DFT results

r²SCAN gives LaRhSi3 in I4mm a resistivity times mean free path along worst axis of 18.2 ×10⁻¹⁶ Ω m².
r²SCAN gives HfNbFeSi2 in C2/m a magnetic moment of 0.00 μB per atom.
r2SCAN+rVV10 shifted to the HSE06 gap gives Cs2RaI4 in C2/m an onset of direct absorption at 1 per μm of 4.73 eV, a theoretical onset above band gap of 0.36 eV, an onset of direct absorption at 10 per μm of 5.28 eV, a direct absorption at 589 nm of 0.00 per μm and an efficiency of an ideal solar cell 0.5 μm thick by direct absorption of 0.0 %.
r²SCAN predicts that V2Ir9Cu in P4/mmm has an electrons per atom (filled shells, V 3d) of 3.8, a band centre from the Fermi level (filled shells, V 3d) of -2.60 eV, an electrons per atom (filled shells, Ir 5d) of 7.9, a band centre from the Fermi level (filled shells, Ir 5d) of -3.58 eV, an electrons per atom (filled shells, Cu 3d) of 9.6 and a band centre from the Fermi level (filled shells, Cu 3d) of -2.99 eV.